First-principles data

ScZnAlO4(11-20) surface (R3m), 4.8 Å thick layer; GGA-PBEsol; IP 5.78 eV
Sb4SeS5 (Cm), isolated sheet, 3-layer stack; PBE+D3(BJ) (remark: doubtful); IP 5.06 eV
PdNiSi2(0 0 1) surface (P21/m), 11.7 Å thick layer; LDA (remark: doubtful: it includes the strain energy of another functional's geometry); specific surface energy 2.00 J/m^2
Ga3AlP2As2 (R3m), neutral P interstitial, 32-atom supercell; MS2; maximum site-projected spin moment 0.206 Bohr magnetons
Al4P2AsSb (Cm), (010) surface, 8.1 Å film; GGA-PBEsol (remark: doubtful: it includes the strain energy of another functional's geometry); specific surface energy 0.73 J/m^2
MnZn(1 1 0) surface (Pm-3m), 10.4 Å thick layer; GGA-PBEsol; net magnetization 1.57 μ_B/atom
In2SeS(1 0 0) surface (Pmn21), 6.1 Å thick layer; GGA-PBE; IP 5.31 eV
CuPt-ordered GaAlAs2 (R3m), (11-20) surface, 8.1 Å film; GGA-PBE; specific surface energy 0.63 J/m^2
Na2LiCu3Cl6 (P31m); PET-OMat-S+D3(BJ) (machine-learned potential); max. Γ phonon freq. (computed cell) 417.7 cm^-1; formation energy referenced to the P3m1 phases of LiCuCl2 and NaCuCl2 -5.004 meV/atom
AgAlTe2 (silver aluminium telluride) (Pm); r²SCAN+D3(BJ); electronic DOS in a window of about ±0.4 eV centered on the Fermi energy 0.436 states/eV per atom
PdTaNbS6 (Cm), isolated sheet, 1L nanosheet; r²SCAN+rVV10; electronic DOS in a window of about ±0.2 eV centered on the Fermi energy 0.154 states/eV per atom
Pb4TeSe3 (Pm-3m), neutral H in an interstitial position, 32-site supercell, all Δμ = 0 relative to the elemental phases; GGA-PBEsol; formation enthalpy 1.07 eV
PtCoSi4(11-20) surface (R-3m), 7.7 Å thick layer; rev-vdW-DF2; theoretical bandgap energy 0.00 eV
GaSe (gallium(II) selenide), isolated sheet; r²SCAN; IP 6.04 eV
Sn2PbS3(10-10) surface (P-3m1), 14.5 Å thick layer; HSEsol; IP 5.20 eV
NiAs-type manganese antimonide(11-20) surface, 4.1 Å thick layer; GGA-PBE; mean NN distance 2.647 Å; geometric slab thickness excluding atomic radii 2.760 Å; closest atom–atom distance 2.647 Å
Bi2O2Se (bismuth oxyselenide) (I4/mmm), (1 0 1)-oriented surface, 7.4 Å thick layer; LDA; IP 4.88 eV; vs observed: Bi2O2Se (I4/mmm): ionisation energy 5.1 eV (n-type, valence band level)
GaAl3B2As5P (Cm); PET-OMat-S (machine-learned potential); B_0 82 GPa
InNbO4 (P2/c), (001) surface, 10.4 Å film; GGA-PBE; IP 6.73 eV
Mo2ReS3Se3 (Cm), isolated sheet, 1L nanosheet; vdW-DF2; theoretical bandgap energy 0.00 eV
Al2SiO5 (Cmcm); GGA-PBEsol; ΔH_f -2.93 eV/atom; vs observed: Al2SiO5 (sillimanite, Pnma): formation enthalpy -2586.1 kJ/mol (298 K, assessed for consistency with phase equilibria)
1T-PtSe2 (P-3m1), neutral Se vacancy, 27-atom cell, Pt-rich; rev-vdW-DF2 (remark: doubtful: it includes the strain energy of another functional's geometry); formation enthalpy 1.62 eV
CoPtNi (I4mm); WC; electronic DOS in a window of about ±0.4 eV centered on the Fermi energy 1.154 states/eV per atom; near-E_F spin polarization -59.51 %; maximum site-projected spin moment 1.803 Bohr magnetons
Bi4AsSe4Br (C2/m); PBEsol+D3(BJ); ΔH_f -0.36 eV/atom